Calculated properties

Compound & Symmetry & System & Functional & Remark & DOS within ~0.2 eV of EF [states/eV per atom] \\
\hline
Yb3Co & Pnma & (100) surface, 10.7 Å film & HSE06 hybrid DFT & - & 0.526 \\
intermetallic Sc₂ZrPd₃ & P4/mmm, #123 & - & optB88-vdW & - & 0.881 \\
intermetallic CaAu₃Zn₃ & P6₃/m, #176 & (0001) slab, film 10.5 angstroms in thickness & HSE12 & doubtful & 0.237 \\
intermetallic LaAuIn & Pnma, #62 & (110) slab, film 8.1 angstroms in thickness & r²SCAN+SOC & - & 0.543 \\